Computed values

HSE06 run on TaWSe3Te (Imm2, orthorhombic), neutral tungsten-site vacancy (V(W)), 24 atoms per supercell, pure elements as reference (remark: doubtful: it includes the strain energy of another functional's geometry) finished: E_f = 3.52 eV
r2SCAN+rVV10 run on Sr4HfCoO8 (Cmmm, orthorhombic), neutral oxygen interstitial (O(i)), 28 atoms per supercell, pure elements as reference (remark: doubtful: it includes the strain energy of another functional's geometry) finished: E_f = 0.27 eV
AM05 run on La5YAs6 (C2/m, monoclinic), neutral yttrium interstitial (Y(i)), 36 atoms per supercell, pure elements as reference (remark: doubtful: it includes the strain energy of another functional's geometry) finished: E_f = 1.62 eV
HSE06 run on BaSrPtZn (R3m), neutral Sr-on-Pt antisite, 28-atom cell, from the pure elements (remark: doubtful: it includes the strain energy of another functional's geometry) finished: E_f = 4.37 eV
PBEsol run on CaRhN (P42/mmc), neutral C interstitial, 24-atom cell, from the pure elements finished: E_f = 1.70 eV
r2SCAN run on Nb3Ge2 (P4/mbm, tetragonal), neutral niobium-site vacancy (V(Nb)) (4-fold site), supercell of 30 atoms, under germanium-rich conditions finished: E_f = 1.11 eV
PBEsol run on Cu3Si2 (R-3m, rhombohedral), neutral copper-site vacancy (V(Cu)) (next to 6 Cu and 6 Si), supercell of 35 atoms, under silicon-rich conditions finished: E_f = 0.60 eV
PBEsol run on SrYPb6 (Fm-3m, cubic), neutral strontium antisite on the yttrium site (Sr(Y)), 32 atoms per supercell, pure elements as reference finished: E_f = -0.28 eV
vdW-DF3-opt2 run on ordered Mg0.4Cd0.6S0.6Te0.4 (Cm, monoclinic), neutral tellurium-site vacancy (V(Te)) (next to 1 Cd and 3 Mg), 30 atoms per supercell, pure elements as reference (remark: doubtful: it includes the strain energy of another functional's geometry) finished: E_f = 2.75 eV
HSE06 run on MgTiPtPd (F-43m, cubic), neutral platinum antisite on the palladium site (Pt(Pd)), 32 atoms per supercell, pure elements as reference (remark: doubtful: it includes the strain energy of another functional's geometry) finished: E_f = -0.47 eV
optB88-vdW run on PtPdSi (P4/nmm, tetragonal), neutral palladium antisite on the silicon site (Pd(Si)), 24 atoms per supercell, pure elements as reference (remark: doubtful: it includes the strain energy of another functional's geometry) finished: E_f = 2.24 eV
PBEsol run on Cs3AgF4 (Immm, orthorhombic), neutral cesium-site vacancy (V(Cs)) (8-fold site), 32 atoms per supercell, pure elements as reference finished: E_f = 3.86 eV
SG4 run on Ca2RhIr3Sn4 (P-4m2, tetragonal), neutral iridium-site vacancy (V(Ir)) (4-fold site), 30 atoms per supercell, pure elements as reference (remark: doubtful: it includes the strain energy of another functional's geometry) finished: E_f = 0.62 eV
MACE-MPA-0 (machine-learned potential) run on Tl2Cu2SnSe4 (Fmm2), neutral Se vacancy (site 1 of 2), 36-atom cell, from the pure elements finished: E_f = 0.65 eV
r2SCAN+SOC run on CdZnSeTe (I212121), neutral Te interstitial, 32-atom cell, from the pure elements (remark: doubtful: it includes the strain energy of another functional's geometry) finished: E_f = 1.98 eV
PBEsol run on YPtAuIn (F-43m, cubic), neutral yttrium antisite on the platinum site (Y(Pt)), 32 atoms per supercell, pure elements as reference finished: E_f = 1.61 eV